{"compound": "a-InGaZnO4 at a low density of 5.24 g/cm³", "system": "O atom (of a hydroxyl; neighbours Zn at 2.03 Å (which has 4 O), Zn at 2.11 Å (4 O), Zn at 2.12 Å (4 O); H at 0.971 Å; 0.97 Å from the defect) at interstitial H (charge +1; as a hydroxyl; nearest metals Zn at 2.5 Å, Zn at 2.6 Å, Zn at 2.6 Å, In at 2.7 Å and In at 3.2 Å)", "method": "r²SCAN with half a core hole", "remark": "such values missed their lab check; a learned potential made the glass; includes a lasting rearrangement of the glass", "O K-edge XANES onset shift (same atom, with defect minus without) [eV]": 2.28, "shift in the center of gravity of the O K-edge absorption relative to the same atom without the defect [eV]": 1.42}